Task: estimate the r2SCAN+rVV10//rev-vdW-DF2 result for SiH<sub>2</sub>OC(CH<sub>3</sub>)(CHC(CH<sub>3</sub>)(O))* → SiH<sub>2</sub>* + acac* on Mo(110) (acac: acetylacetonate) (remark: the same calculation in rev-vdW-DF2 missed its lab check).
Answer: activation barrier from the adsorbed reactant 0.07 eV

Task: estimate the RPBE//rev-vdW-DF2 result for the reaction SiHOCH(CH2N(CH3)2)(CH3)* → dmap* + SiH* on Ni/Si-terminated NiSi(010) (axes b < a < c) (dmap: 1-dimethylamino-2-propoxide).
Answer: activation barrier from the adsorbed reactant 0.19 eV

Q: What does RPBE//rev-vdW-DF2 give for the reaction H2O* → OH* + H* on Ir(111) precovered with 5.8 O per nm² (1.03 nm² cell)?
A: The activation barrier from the adsorbed reactant is 1.11 eV, the reverse activation barrier from the separately adsorbed products is 0.58 eV and the energy of the transition state less that on the clean surface, both relative to the gas is 0.06 eV.

Task: estimate the RPBE//rev-vdW-DF2 result for the surface reaction C5H4(C2H5)* → cyclo[C(CHCH<sub>3</sub>)CHCHCHCH]* + H* on the (0001) facet of Co.
Answer: activation barrier from the adsorbed reactant 0.73 eV

Q: What does optB88-vdW//rev-vdW-DF2 give for the loss of one H atom from adsorbed CH<sub>3</sub>C to the N/Ti-terminated TiN(100) surface, leaving CH<sub>2</sub>C* and H* (remark: the same calculation in rev-vdW-DF2 missed its lab check; the saddle has no imaginary mode on a rigid slab)?
A: The activation barrier from the adsorbed reactant is 0.94 eV.

Q: What does rev-vdW-DF2 give for the reaction TaCp(CO)4* → TaCp(CO)3* + CO* on Al-terminated Al3Ta(110) (remark: this method missed its lab check)?
A: The activation barrier from the adsorbed reactant is 0.27 eV and the energy of the transition state relative to the gas-phase reactant is -0.58 eV.

Q: What does RPBE//rev-vdW-DF2 give for the loss of one H atom from adsorbed CH<sub>2</sub>CH to the Al/Ni-terminated NiAl(110) surface, leaving CH<sub>2</sub>C* and H*?
A: The activation barrier from the adsorbed reactant is 0.55 eV.

Q: What does optB88-vdW//rev-vdW-DF2 give for the reaction CH3COH* → CH3CO* + H* on Rh(111) (remark: the same calculation in rev-vdW-DF2 missed its lab check)?
A: The activation barrier from the adsorbed reactant is 0.49 eV.

Q: What does optB88-vdW//rev-vdW-DF2 give for the reaction Al(CH3CH(CH2)CH3)(MeCp)* → Al(MeCp)* + CH3CH(CH2)CH3* on Al/Sc-terminated Al3Sc(111) (remark: the same calculation in rev-vdW-DF2 missed its lab check)?
A: The activation barrier from the adsorbed reactant is 0.75 eV.

Q: What does optB88-vdW//rev-vdW-DF2 give for cleavage of hydrogen from surface-bound RuH(PF<sub>3</sub>)<sub>2</sub>, with Ru(PF<sub>3</sub>)<sub>2</sub> and H both staying adsorbed, on RuAl(100) terminated by aluminum (remark: the same calculation in rev-vdW-DF2 missed its lab check)?
A: The activation barrier from the adsorbed reactant is 0.93 eV.

Q: What does r2SCAN+rVV10//rev-vdW-DF2 give for cleavage of bromine from surface-bound TaBr<sub>2</sub>, with TaBr and Br both staying adsorbed, on TaSi<sub>2</sub>(10-12) terminated by silicon (remark: the same calculation in rev-vdW-DF2 missed its lab check)?
A: The activation barrier from the adsorbed reactant is 0.30 eV.

Task: estimate the rev-vdW-DF2 result for the reaction iPr-amd* → CH3CH(CH3)NC(CH3)NC(CH3)CH3* + H* on Ni-terminated δ-Ni2Si(100) (axes b < a < c) (iPr-amd: N,N'-diisopropylacetamidinate) (remark: this method missed its lab check).
Answer: activation barrier from the adsorbed reactant 0.95 eV